Calculations on SiH3OC(CH3)(CHC(CH3)(O)) adsorbed on Ni/Si-terminated NiSi(111) with rev-vdW-DF2 (remark: this method missed its lab check; a lower, chelated state may have been missed) yield an E_ads (negative if bound) of -2.13 eV and a formation energy relative to CH4(g), H2O(g), SiH4(g) and H2(g) of 3.02 eV.

With rev-vdW-DF2//r2SCAN+rVV10, we obtain for SiMe3(OH) adsorbed on Si0.5Ge0.5(100)-(2×1), with one H on each dimer atom (0.82 intact molecules per nm²) (remark: not checked against measurements; one random arrangement of the alloy) an adsorption energy E_ads (negative = exothermic) of -0.37 eV.